First-principles data

- 2H-carborundum, +2% isotropic strain within the (0001) plane: GGA-PBEsol ε⊥ (normal to the (0001) plane) -0.401 %
- rhombohedral HfSiC2 in R3m, +1.2% isotropic strain within the (0001) plane: r²SCAN ε⊥ (normal to the (0001) plane) -0.614 %
- ZnGeN2 in R-3m, -2.4% biaxial strain in the (0001) plane: GGA-PBEsol ε⊥ (normal to the (0001) plane) 1.086 %
- hexagonal scandium gold germanide (ScAuGe) in P6_3mc, -1% isotropic strain within the (0001) plane: GGA-PBEsol ε⊥ (normal to the (0001) plane) 0.802 %
- trigonal AlBNP in P3m1, +0.8% isotropic strain within the (0001) plane: GGA-PBEsol ε⊥ (normal to the (0001) plane) -0.245 %
- ScGaN2 in P3m1, -1.5% biaxial strain in the (0001) plane: GGA-PBEsol ε⊥ (normal to the (0001) plane) 1.739 %
- CaCd2P2 in P-3m1, +2.4% biaxial strain in the (0001) plane: GGA-PBEsol ε⊥ (normal to the (0001) plane) -1.640 %
- rhombohedral strontium mercury oxide (SrHgO2) in R-3m, +1.5% isotropic strain within the (0001) plane: r²SCAN ε⊥ (normal to the (0001) plane) -0.773 %
- GaBAsSb in R3m, +0.8% biaxial strain in the (0001) plane: r²SCAN ε⊥ (normal to the (0001) plane) -0.253 %
- α-GeTe in R3m, -1.6% biaxial strain in the (0001) plane: r²SCAN ε⊥ (normal to the (0001) plane) 2.054 %
- Ti2AlC MAX phase in P63/mmc, -1.5% biaxial strain in the (0001) plane: GGA-PBEsol ε⊥ (normal to the (0001) plane) 0.689 %
- GaAlO3 in R3m, +1% biaxial strain in the (0001) plane: PBE+D3(BJ) ε⊥ (normal to the (0001) plane) -2.731 %